DFT results

1. Ba2SrTeO6 (space group R-3), at 300 K: r²SCAN lattice thermal conductivity within one 100 nm grain (a) 0.84 W/(m K), lattice thermal conductivity within one 100 nm grain (b) 0.84 W/(m K), lattice thermal conductivity within one 100 nm grain (c) 0.88 W/(m K)
2. Mg5NiO6 (space group C2/m), 600 K: r2SCAN+U lattice thermal conductivity within one 100 nm grain (a) 8.6 W/(m K), lattice thermal conductivity within one 100 nm grain (b) 7.9 W/(m K), lattice thermal conductivity within one 100 nm grain (c) 8.4 W/(m K)
3. beryllium sulfate (space group I-4), 300 K: r²SCAN lattice thermal conductivity within one 100 nm grain (a) 12 W/(m K), lattice thermal conductivity within one 100 nm grain (b) 12 W/(m K), lattice thermal conductivity within one 100 nm grain (c) 9.9 W/(m K)
4. Dy2TiO5 (space group Pnma), at 600 K: r²SCAN lattice thermal conductivity within one 100 nm grain (a) 2.2 W/(m K), lattice thermal conductivity within one 100 nm grain (b) 4.0 W/(m K), lattice thermal conductivity within one 100 nm grain (c) 2.5 W/(m K)